DFT results

## CdSiP2 (R3m), (11-20) surface, 3.9 Å film
GGA-PBEsol results
surface energy: 0.3 J/m2